compound & space group & system & method & remark & surface energy [J/m2] & experimental value \\
\hline
NbV2W7 & P2/m & (11-2) surface & r²SCAN & - & 3.27 & - \\
monoclinic LaYScAlO6(010) surface & No. 7 & - & r²SCAN & - & 1.35 & - \\
tetragonal NaLiSrSiO4(112) surface & No. 82 & - & r²SCAN & - & 0.97 & - \\
Rh3InSn & R-3m & (0001) surface & r²SCAN & - & 1.23 & - \\
Y3NiAl3Si2 & P-62m & (10-10) surface, no spin & r²SCAN & - & 1.25 & - \\
YMgIr & P-62m & (11-20) surface & r²SCAN & - & 1.27 & - \\
monoclinic In4GaN5(001) surface & No. 4 & - & r²SCAN & - & 1.59 & - \\
monoclinic AgTi2NbTe6(301) surface & No. 12 & - & r²SCAN & - & 0.21 & - \\
hexagonal CuBeAlSi2S7(10-10) surface & No. 169 & - & r²SCAN & - & 0.39 & - \\
PaHfN2 & P4/mmm & (210) surface & r²SCAN & - & 1.72 & - \\
Ti8Ga4N & P4/mmm & (112) surface & r²SCAN & - & 2.03 & - \\
Lu4Nb5Mo3Ga6C6 & Cm & (001) surface & PBEsol & - & 1.98 & - \\
hexagonal Pt2InSn(20-21) surface & No. 187 & - & r²SCAN & - & 1.20 & - \\
SiO2 & Fd-3m & (100) surface & r²SCAN & - & 1.96 & SiO2 (amorphous): mean surface energy = 0.259 J/m² (296 K, heat of solution) \\
V5B6 & Pmma & (110) surface & r²SCAN & - & 3.34 & - \\
cubic gallium phosphide(331) surface & - & - & r²SCAN & may be polar & 1.23 & GaP (F-43m): surface energy = 2.6 J/m² (single crystal, (100) face, indentation bend fracture) \\
orthorhombic Bi2GeO5(310) surface & No. 36 & - & r²SCAN & - & 0.72 & - \\
hexagonal Y3CoNi2Al3(21-31) surface & No. 189 & no spin & PBEsol & - & 1.59 & - \\
rhombohedral Na3CuTa4O12(10-10) surface & No. 146 & - & r²SCAN & - & 1.17 & - \\
HoNi4Al & Cmmm & (010) surface, no spin & r²SCAN & - & 2.03 & - \\
orthorhombic ZrTa2C2(103) surface & No. 71 & - & r²SCAN & - & 2.20 & - \\
cubic Ga8As7N(110) surface & No. 216 & - & r²SCAN & - & 0.58 & - \\
hexagonal YNiAl(10-10) surface & No. 189 & no spin & r²SCAN & - & 1.53 & - \\
tetragonal Ti3P(100) surface & No. 82 & - & r²SCAN & - & 2.19 & - \\
orthorhombic BeZnGa4SnGeP8(010) surface & No. 31 & - & r²SCAN & - & 0.78 & - \\
orthorhombic TmNi2RuBe2(100) surface & No. 65 & no spin & LDA & - & 2.56 & - \\
tetragonal ErTaIr6(111) surface & No. 123 & - & r²SCAN & - & 2.74 & - \\
tetragonal Ir4Be3Si(116) surface & No. 139 & - & r²SCAN & - & 2.77 & - \\
tetragonal MnFe5RhPt(103) surface & No. 99 & - & r²SCAN & - & 2.23 & - \\
tetragonal Zr3Te(001) surface & No. 82 & - & r²SCAN & - & 1.28 & - \\
orthorhombic TiRu6Si5(010) surface & No. 65 & - & r²SCAN & - & 1.65 & - \\
tetragonal Hf3P(310) surface & No. 82 & - & r²SCAN & - & 2.15 & - \\